{"formula": "InGaZnO4 (R3m) with Re on 11.1% of the In sites (1.4×10²¹ cm⁻³)", "case": "crystal with Ga and Zn in separate layers, periodic array of neutral dopants, at the undoped r2SCAN lattice, no spin-orbit coupling", "xc": "TASK on r2SCAN geometries", "remark": "not checked against measurements", "mean energy of the minority-spin Re d level in the conduction band above the valence band edge [eV]": 4.22, "lower edge of the minority-spin Re d resonance in the conduction band relative to the valence band maximum [eV]": 4.11, "upper band edge of the Re d level (minority spin) in the CB above the VB edge [eV]": 4.44, "degree of filling of the minority-spin rhenium d impurity level lying in the conduction band [%]": 0.0, "localisation on Re of the minority-spin Re d level resonant in the conduction band [%]": 76}
{"formula": "Re-substituted InGaZnO₄ (R3m, 11.1% of the Zn sublattice, 1.4×10²¹ cm⁻³)", "case": "crystal with Ga and Zn in separate layers, periodic array of neutral dopants, at the undoped r2SCAN lattice, site symmetry 1, no spin-orbit coupling", "xc": "TASK on r2SCAN geometries", "remark": "not checked against measurements; another form is close in energy, and other methods may prefer it", "mean energy of the minority-spin Re d level in the conduction band above the valence band edge [eV]": 5.18, "lower edge of the minority-spin Re d resonance in the conduction band relative to the valence band maximum [eV]": 4.75, "upper band edge of the Re d level (minority spin) in the CB above the VB edge [eV]": 5.86, "degree of filling of the minority-spin rhenium d impurity level lying in the conduction band [%]": 0.0, "localisation on Re of the minority-spin Re d level resonant in the conduction band [%]": 65}
{"formula": "P3̅m1 HfS₂ with Re at 3.1×10²⁰ cm⁻³ on 2.08% of Hf sites", "case": "bulk layered crystal, periodic array of neutral dopants, at the undoped r2SCAN+rVV10 lattice, no spin-orbit coupling", "xc": "r2SCAN on r2SCAN+rVV10 geometries", "remark": "not checked against measurements", "mean energy of the minority-spin Re d level in the conduction band above the valence band edge [eV]": 1.39, "lower edge of the minority-spin Re d resonance in the conduction band relative to the valence band maximum [eV]": 1.23, "upper band edge of the Re d level (minority spin) in the CB above the VB edge [eV]": 1.47, "degree of filling of the minority-spin rhenium d impurity level lying in the conduction band [%]": 0.0, "localisation on Re of the minority-spin Re d level resonant in the conduction band [%]": 47}